When Mo3Rh (space group Pm-3n) is calculated with BLYP, the N(E) within ~0.4 eV of E$_F$ is 1.215 states/eV per atom.
We ran r²SCAN on Mg$_2$Ga (space group R32) and found that its formation energy is 0.0 eV per atom. As measured, Mg2Ga (P-62c) has a formation enthalpy of -35.1 kJ/mol, or -0.12126 eV/atom (referred to solid Mg and solid Ga).
When a neutral K vacancy in K$_2$CuP (space group Cmcm) (32-atom cell, from the pure elements) is calculated with GGA-PBEsol, the E$_{form}$ is 1.1 eV.
When a Ga-on-vanadium substitution in MgVO$_3$ (space group Cmcm) (1 in 6) is calculated with GGA-PBEsol (remark: doubtful), the calculated max. energy gap near E$_F$ is 1.313 eV.